the gas-phase dissociative electron attachment e⁻ + TiI → Ti⁻ + I | B2GP-PLYP-D3(BJ)//ωB97X-D3(BJ) (remark: not checked against measurements; includes a large, rough spin-orbit shift) | thermochemical threshold energy at 0 K 3.04 eV
amorphous SiO2 with a surface OH concentration of 4.1 × 10¹⁴ cm⁻², etch step (*O)3SiF + HBr(g) → (*O)2SiBrF + *OH (HBr breaking the Si-O back bond), at the Si that starts bonded to F at 1.56, O at 1.61, O at 1.62 and O at 1.63 Å, whose 1.63 Å bond breaks, 1.45 nm² cell | transition-state theory on r2SCAN+rVV10 (remark: this method missed its lab check on barriers; one patch of a glass that a learned potential made; one site of one small amorphous model; the surface is metastable, as it has a lower form) | log10 of the rate of crossing the barrier in s⁻¹ (from the gas at 1 Torr, per free site, 25 °C) -12.2 | log10 of the rate of crossing the barrier in s⁻¹ (from the gas at 1 Torr, per free site, 250 °C) -6.0 | log10 of the rate of crossing the barrier in s⁻¹ (from the gas at 1 Torr, per free site, 600 °C) -2.6 | log10 of the rate constant of crossing the barrier in s⁻¹ (from the adsorbed state, 25 °C) -11.3 | log10 of the rate constant of crossing the barrier in s⁻¹ (from the adsorbed state, 250 °C) -1.5 | log10 of the rate constant of crossing the barrier in s⁻¹ (from the adsorbed state, 600 °C) 3.7
uncovered (0001) face of ruthenium, band of the O-H stretch of OH bonded to three Ru (one mode per cell) at the reacting site after the step H2O → OH* + H* (H2O dissociates at a bond to H), 1.0 nm² cell | r2SCAN+rVV10 (remark: not checked against measurements; the product may have lower forms) | infrared intensity (per cell, field normal to the surface) 44 km/mol
gaseous SeH | ωB97M-V//PBE0-D3(BJ) | ground-state spin multiplicity 2